Simulation summary

1. beta-Ga2O3 (space group C2/m), vacancy of O next to a vacancy of O, on the O site with 3 Ga neighbours at a mean 1.91 Å and the O site with 3 Ga neighbours at a mean 1.87 Å, net spin 1 μB at charge +3 and 0 μB at charge +2, in a metastable form at charge +3: DFT (r2SCAN) (remark: one charge is never the lowest (negative U); the pair isn't bound at some charges; one charge would lose its carrier to a band; this method missed its lab check) transition level above valence band (+3/+2) -0.01 eV, transition level below conduction band (+3/+2) 3.03 eV
2. F on Te's site in free-standing monolayer 2H-WTe2: dielectric-dependent range-separated hybrid r2SCAN (remark: such values missed their lab check) transition level above valence band (+1/0) 0.86 eV, transition level below conduction band (+1/0) 1.04 eV, transition level relative to the vacuum level (+1/0) -4.34 eV, transition level above valence band (0/-1) 1.51 eV, transition level below conduction band (0/-1) 0.39 eV, transition level relative to the vacuum level (0/-1) -3.69 eV
3. rhombohedral YOF (space group R-3m), interstitial P: r2SCAN with HSE06 band edges (remark: a lower state may be missing; an unsure finite-size correction; the host's gap may be too narrow) transition level above valence band (+3/+1) 3.48 eV, transition level below conduction band (+3/+1) 3.16 eV
4. tetragonal O2Zr, interstitial argon: DD-RSH-CAM (remark: a lower state may be missing; the carriers may be the host's own; this method missed its lab check) transition level above valence band (+4/+2) 2.24 eV, transition level below conduction band (+4/+2) 4.43 eV, transition level above valence band (+2/0) 2.93 eV, transition level below conduction band (+2/0) 3.73 eV, transition level above valence band (0/-1) 6.03 eV, transition level below conduction band (0/-1) 0.64 eV
5. an extra Ru atom in amorphous AlN, mean over cells' lowest sites: HSE06 on r2SCAN geometries (remark: not checked against measurements; a learned potential made the glass) transition level above valence band (+2/+1) 1.14 eV, transition level above valence band (+1/0) 1.61 eV, transition level above valence band (0/-1) 2.41 eV
6. monoclinic HfO2 (space group P21/c), Fe on Hf's site, net spin 5 μB at charge -1 and 4 μB at charge -2: HISS (remark: this method missed its lab check) transition level above valence band (-1/-2) 3.84 eV, transition level below conduction band (-1/-2) 2.74 eV
7. CuAu-I ordered As2GaIn, gallium vacancy, an ordered alloy, in its lowest form at each charge: DFT (r2SCAN) (remark: one charge would lose its carrier to a band; not checked against measurements) transition level above valence band (-2/-3) 0.38 eV, pressure coefficient of the transition level's height above the valence band (-2/-3) 5 meV/GPa, pressure coefficient of the transition level's depth below the conduction band (-2/-3) 91 meV/GPa
8. 3C-CSi, magnesium substituting for silicon, in its lowest form at each charge: hybrid DFT (HSE06) (remark: not checked against measurements) transition level above valence band (0/-1) 0.82 eV, pressure coefficient of the transition level's height above the valence band (0/-1) 2 meV/GPa, pressure coefficient of the transition level's depth below the conduction band (0/-1) -4 meV/GPa
9. hexagonal GaN, rhenium substituting for gallium, net spin 1 μB at charge +3 and 2 μB at charge +2: DFT (r2SCAN) (remark: this method missed its lab check) transition level above valence band (+3/+2) 0.05 eV, transition level below conduction band (+3/+2) 2.31 eV
10. beta-N4Si3, zinc substituting for silicon, net spin 1 μB at charge +1 and 2 μB at charge 0: DFT (r2SCAN) (remark: the spin is unsure; one charge would lose its carrier to a band; this method missed its lab check) transition level above valence band (+1/0) -0.79 eV, transition level below conduction band (+1/0) 5.78 eV
11. monoclinic Al7InN8 (space group Cm, no. 8), silicon substituting for indium, an ordered alloy: HSE06 + a hydrogenic model with r2SCAN's band mass (remark: the host's gap may be too narrow; this method missed its lab check) transition level above valence band (+1/0) 4.50 eV, transition level below conduction band (+1/0) 0.05 eV
12. 3R-MoS2 (space group R3m, no. 160), lanthanum substituting for molybdenum: r2SCAN+rVV10 with HSE06 band edges (remark: the carriers may be the host's own; less sure for a partly filled d or f shell; this method missed its lab check) transition level above valence band (-1/-2) 0.77 eV, transition level below conduction band (-1/-2) 0.66 eV
13. w-AlN, zirconium substituting for aluminum, net spin 0 μB at charge +1 and 1 μB at charge 0: hybrid DFT (HSE06) transition level above valence band (+1/0) 4.58 eV, transition level below conduction band (+1/0) 1.01 eV
14. zinc blende AlP, interstitial titanium: hybrid DFT (HSE06) (remark: a lower state may be missing; less sure for a partly filled d or f shell; this method missed its lab check) transition level above valence band (+2/+1) 0.90 eV, transition level below conduction band (+2/+1) 1.38 eV
15. h-BN, interstitial gold: r2SCAN+rVV10 with HSE06 band edges (remark: a lower state may be missing; spin-orbit coupling matters here, and is left out; less sure for a partly filled d or f shell; the host's gap may be too narrow) transition level above valence band (+1/0) 3.17 eV, transition level below conduction band (+1/0) 2.35 eV, transition level above valence band (0/-1) 3.48 eV, transition level below conduction band (0/-1) 2.03 eV
16. vacancy of Te beside a vacancy of Te across the layer in free-standing monolayer 2H-MoTe2: rev-vdW-DF2 (remark: such values missed their lab check) transition level above valence band (0/-1) 1.06 eV, transition level below conduction band (0/-1) 0.05 eV, transition level relative to the vacuum level (0/-1) -4.02 eV, transition level above valence band (-1/-2) 1.52 eV, transition level below conduction band (-1/-2) -0.41 eV, transition level relative to the vacuum level (-1/-2) -3.56 eV
17. an adatom of F on free-standing monolayer 1T-HfS2: dielectric-dependent range-separated hybrid r2SCAN (remark: the same atoms are lower as another defect; such values missed their lab check) transition level above valence band (+1/-1) 0.77 eV, transition level below conduction band (+1/-1) 2.28 eV, transition level relative to the vacuum level (+1/-1) -6.72 eV
18. 2% biaxially compressed free-standing ML 2H-WSe2 containing one Nb_W defect: hybrid DFT (HSE06) (remark: depends on the cell's size; such values missed their lab check) transition level above valence band (0/-1) 0.51 eV, transition level below conduction band (0/-1) 1.64 eV, transition level relative to the vacuum level (0/-1) -4.89 eV
19. monoclinic GaInO4Zn (space group P2/m, no. 10), hafnium–vacancy defect pair (Hf_In–V_O), with its cations ordered, on the In site with 6 O neighbours at a mean 2.19 Å and the O site with 1 Ga + 3 In neighbours at a mean 2.15 Å, net spin 0 μB at charge +3 and 1 μB at charge +2: HISS (remark: one charge is never the lowest (negative U); the pair isn't bound at some charges; this method missed its lab check) transition level above valence band (+3/+2) 3.44 eV, transition level below conduction band (+3/+2) 0.60 eV
20. bixbyite In2O3, osmium substituting for indium, in its lowest form at each charge: hybrid DFT (HSE06) (remark: its two charges lie on unlike sites or axes; not checked against measurements) transition level above valence band (+3/+2) 0.60 eV
21. zinc blende BP (space group F-43m, no. 216), interstitial nitrogen: G0W0@r2SCAN + r2SCAN relaxation energies (remark: a lower state may be missing; not converged with the cell's size; not checked against measurements) transition level above valence band (+1/-1) 1.30 eV
22. alpha-Ge, substitutional nitrogen impurity, net spin 0 μB at charge +1 and 1 μB at charge 0: hybrid DFT (HSE06) transition level above valence band (+1/0) 0.31 eV, transition level below conduction band (+1/0) 0.48 eV
23. Zr on W's site in free-standing monolayer 2H-WS2: r2SCAN+rVV10 + SOC (remark: such values missed their lab check) transition level above valence band (0/-1) 0.47 eV, transition level below conduction band (0/-1) 1.24 eV, transition level relative to the vacuum level (0/-1) -5.25 eV, transition level above valence band (-1/-2) 1.54 eV, transition level below conduction band (-1/-2) 0.17 eV, transition level relative to the vacuum level (-1/-2) -4.18 eV
24. cubic O3Y2, antimony substituting for yttrium, on the 8a site with 6 O neighbours at a mean 2.28 Å: G0W0@r2SCAN + r2SCAN relaxation energies (remark: the host's gap may be too narrow; not converged with the cell's size; not checked against measurements) transition level above valence band (+2/0) 3.42 eV, transition level above valence band (0/-2) 4.91 eV
25. freestanding 1T-ZrS2 monolayer with one Al adatom: rev-vdW-DF2 (remark: such values missed their lab check) transition level above valence band (+2/+1) 0.31 eV, transition level below conduction band (+2/+1) 0.83 eV, transition level relative to the vacuum level (+2/+1) -6.28 eV
26. c-Si, substitutional gold impurity: hybrid DFT (HSE06) (remark: spin-orbit coupling matters here, and is left out; less sure for a partly filled d or f shell) transition level above valence band (+1/0) 0.33 eV, transition level below conduction band (+1/0) 0.81 eV, transition level above valence band (0/-1) 0.71 eV, transition level below conduction band (0/-1) 0.43 eV [measured: Si (Fd-3m): defect level above the valence band 0.35 eV (for Au, donor), defect level below the conduction band 0.77 eV (for Au, 300 K, donor), defect level above the valence band 0.62 eV (for Au, acceptor, substitutional), defect level below the conduction band 0.54 eV (for Au, acceptor, Au0/Au-)]
27. GaAl7N8 (space group Cm), Zn on Al's site, an ordered alloy, on the 2a site with 4 N neighbours at a mean 1.90 Å: DD-RSH-CAM (remark: a lower state may be missing; this method missed its lab check) transition level above valence band (+1/0) 0.51 eV, transition level below conduction band (+1/0) 5.48 eV, transition level above valence band (0/-1) 1.40 eV, transition level below conduction band (0/-1) 4.58 eV
28. rock salt MgO, interstitial nitrogen: hybrid DFT (HSE06) (remark: a lower state may be missing; the host's gap may be too narrow; this method missed its lab check) transition level above valence band (+1/0) 2.39 eV, transition level below conduction band (+1/0) 4.15 eV, transition level above valence band (0/-1) 3.85 eV, transition level below conduction band (0/-1) 2.69 eV
29. α-Al2O3 (space group R-3c), vacancy of O next to interstitial H, in its lowest form at each charge: DD-r2SCAN (remark: not checked against measurements) transition level above valence band (-1/-3) 9.17 eV, pressure coefficient of the transition level's height above the valence band (-1/-3) 35 meV/GPa, pressure coefficient of the transition level's depth below the conduction band (-1/-3) 15 meV/GPa
30. an adatom of K on free-standing monolayer 1T-PtSe2: hybrid DFT (HSE06) (remark: depends on the cell's size; such values missed their lab check) transition level above valence band (+1/0) 1.52 eV, transition level below conduction band (+1/0) 0.46 eV, transition level relative to the vacuum level (+1/0) -4.62 eV, transition level above valence band (0/-1) 2.25 eV, transition level below conduction band (0/-1) -0.27 eV, transition level relative to the vacuum level (0/-1) -3.88 eV